Computed values

ordered CuIn0.5Al0.5Te2(100) surface (No. 82) (film 9.1 angstroms in thickness) was studied in PBEsol, where its valence band maximum below the vacuum level equals 4.69 eV. CuZnGaSe3 (Cm) was studied in HSE06, where its V/N equals 22.5 Å³/atom. Within WC, a neutral aluminum vacancy (VAl) (next to 8 Al and 1 Fe) in Al11FeLa (No. 2) (vs. pure elements, 26 atoms/cell) (remark: doubtful: it includes the strain energy of another functional's geometry) is found to have a ΔEf of 0.81 eV. Within r2SCAN, CTi3 (No. 71) is found to have a D_calc of 4.413 g cm⁻³, a nearest-neighbor distance averaged over all atoms of 2.096 Å, a lattice constant a of 3.086 Å, a lattice parameter b of 4.176 Å, a c of 9.087 Å and a mean interatomic distance between titanium and its 2 nearest neighbouring atoms of 2.098 Å. Within r2SCAN, a cadmium dopant on a bismuth site (Cd_Bi) in tetragonal scheelite BiO4V (site fraction 1/4) is found to have a theoretical largest spacing between adjacent energy levels near the Fermi level of 2.352 eV and a theoretical occupied-unoccupied gap of 0.000 eV. Within HSEsol, Zn substituting for Pt in TaPt (Pmma) (1 in 16) is found to have an electronic DOS in a window of about ±0.4 eV centered on the Fermi energy of 0.580 states/eV per atom. A silver dopant on a mercury site (AgHg) in Ca2HgSn (No. 225) (site fraction 1/8) was studied in HSE06, where its ΔE_sub equals 0.57 eV. CaMgRb2Sb2 (No. 115) was studied in r2SCAN, where its lattice constant a equals 5.122 Å and its c equals 8.566 Å. YRhZn2Cd2 (Imm2) was studied in LDA, where its V/N equals 16.8 Å³/atom. A neutral palladium vacancy (VPd) in ClF3K2Pd (No. 38) (supercell of 28 atoms) was studied in r2SCAN+rVV10, where its theoretical largest spacing between adjacent energy levels near the Fermi level equals 2.504 eV and its theoretical occupied-unoccupied gap equals 0.192 eV. Ga2Pt7Sn (No. 139) was studied in PET-MAD-S 1.6 (machine-learned potential), where its V/N equals 16.4 Å³/atom. A neutral cadmium-on-nickel antisite defect (CdNi) in CdF6Ni (No. 148) (vs. pure elements, 32 atoms/cell) was studied in PBEsol, where its ΔEf equals 2.38 eV. Within HSE06, As2Ba6Pt(010) surface (No. 12) (film 4.6 angstroms in thickness) is found to have a valence band maximum below the vacuum level of 2.32 eV. Within PBEsol, Au2LaNi(001) surface (No. 63) (film 11.2 angstroms in thickness) is found to have an electronic DOS in a window of about ±0.2 eV centered on the Fermi energy of 0.449 states/eV per atom. CaN3Ti2(010) surface (No. 71) (film 6.2 angstroms in thickness) was studied in LDA (remark: doubtful: it includes the strain energy of another functional's geometry), where its surface formation energy equals 1.59 J/m². P substituting for N (site 2 of 3) in Nb2Mo2CN3 (P2/m) (1 in 12) was studied in PBEsol, where its electronic DOS in a window of about ±0.4 eV centered on the Fermi energy equals 0.317 states/eV per atom. InLi2Ni(110) surface (No. 216) (film 4.3 angstroms in thickness) was studied in r2SCAN, where its nearest-neighbor distance averaged over all atoms equals 2.541 Å, its separation of the film's two opposite outermost atomic planes equals 2.867 Å and its shortest interatomic distance equals 2.479 Å. Within MGGAC, an arsenic dopant on a sulfur site (AsS) (site 2 of 3) in AlPS3Se (No. 1) (site fraction 1/18) is found to have a total spin magnetic moment of the cell of 1.012 μ_B and a largest local spin magnetic moment μ_spin of 0.390 μ_B. Within r2SCAN, CN2Zr8(010) surface (No. 12) (film 11.5 angstroms in thickness) is found to have a surface formation energy of 1.95 J/m². Within HSE06, BiCu2La3O8 (No. 99) (remark: doubtful: a missing or small moment may come from starting with too little spin, or none) is found to have a largest local spin magnetic moment μ_spin of 0.000 μ_B. Within HSE06, LiO(001) surface (No. 62) (film 9.2 angstroms in thickness) is found to have a valence band maximum below the vacuum level of 4.95 eV. Within PBEsol, a neutral silicon vacancy (VSi) (site 6 of 6) in ordered Sn0.5Si1.5GeC (No. 6) (vs. pure elements, 32 atoms/cell) is found to have a ΔEf of 2.48 eV. Within rVV10, a nanosheet of ordered W0.8Mo0.2S1.2Te0.8 (No. 8) (number of layers: 2) (remark: doubtful) is found to have a valence band maximum below the vacuum level of 4.40 eV. Within HSE06, a cadmium dopant on a silver site (CdAg) in AgAlO2 (No. 33) (site fraction 1/8) (remark: doubtful: it includes the strain energy of another functional's geometry) is found to have a ΔE_sub of -0.29 eV. Within LDA, ThCr2Si2-type Co2LaP2(101) surface (film 3.5 angstroms in thickness) (remark: doubtful: it includes the strain energy of another functional's geometry) is found to have a surface formation energy of 1.69 J/m². Co4GaY4(010) surface (No. 12) (film 8.0 angstroms in thickness) was studied in HISS (remark: doubtful: it includes the strain energy of another functional's geometry), where its surface formation energy equals 1.23 J/m². An antimony dopant on a tellurium site (SbTe) in AgHg2InTe4 (No. 121) (site fraction 1/16) was studied in LDA (remark: doubtful: it includes the strain energy of another functional's geometry), where its ΔE_sub equals 0.81 eV. Within HISS, MgYZn4 (No. 191) is found to have an electronic DOS in a window of about ±0.4 eV centered on the Fermi energy of 0.391 states/eV per atom. AlAs2Hf6 (No. 189) was studied in HISS, where its theoretical band gap Eg equals 0.00 eV. Within GW (G0W0 from r2SCAN), MgAl2O4 spinel (Fd-3m) is found to have a theoretical largest spacing between adjacent energy levels near the Fermi level of 8.138 eV and a theoretical occupied-unoccupied gap of 8.138 eV. Within r2SCAN+SOC, a neutral gallium vacancy (VGa) (site 5 of 5) in Ga5InN5Sb (No. 156) (supercell of 36 atoms) is found to have an electronic DOS in a window of about ±0.4 eV centered on the Fermi energy of 0.150 states/eV per atom. Within r2SCAN, AlCa4Sc4Zn15 (No. 160) is found to have a lattice constant a of 10.68 Å and a c of 13.09 Å.